Crystal & Method & Result \\
\hline
gas-phase reaction ZnH2 → ZnH + H & CCSD(T)//PBE0-D3(BJ) & BDE at 298 K 339.8 kJ/mol \\
gas-phase reaction SnCl3(NEt2) → SnCl2(NEt2) + Cl & ωB97M-V//PBE0-D3(BJ) & BDE at 298 K 329.5 kJ/mol; reaction Gibbs free energy at 298 K and 1 bar 286 kJ/mol; reaction Gibbs free energy at 500 K and 1 bar 255 kJ/mol; reaction Gibbs free energy at 700 K and 1 bar 225 kJ/mol \\